DFT (r2SCAN) predicts that Nb4W5 (space group I4/mmm, tetragonal) (uniaxial strain ∥ [110]: +1.2%) has a mean lateral strain ε_lat of -0.423 %.
DFT (r2SCAN) predicts that Fe3Ir (space group P63/mmc) (+1.5% biaxial strain in the (0001) plane) has a calculated band-gap energy of 0.00 eV.
r2SCAN+rVV10 predicts that BSe (space group R3m, rhombohedral) has a mean atomic volume of 16.3 Å³/atom.
hybrid DFT (HSE06) gives Pb2TiO4 (space group I4/mmm) (at 6 GPa) a relative volume variation of -3.863 %.
DFT (PBEsol) gives Hf4C3S (space group Cmmm, orthorhombic) a formation energy from the elements of -1.13 eV atom⁻¹.
hybrid DFT (HSE06) predicts that CuZn2AlTe4 (space group C2) has an energy per atom referenced to the I-42m atomic arrangement of 2.028 meV atom⁻¹.
PET-OMat-S (machine-learned potential) gives SnGe5SeTe5 (space group Cm) a lowest ω_opt(Γ) (< 0 if imaginary) of 44.35 cm-1.
DFT (r2SCAN) predicts that MnFe4Pt15 (space group P4/mmm, tetragonal) has a density of states within about 0.4 eV of the Fermi energy of 0.746 states/eV per atom, a spin polarization around the Fermi energy of -21.51 % and a highest spin moment of any atom of 4.081 μB.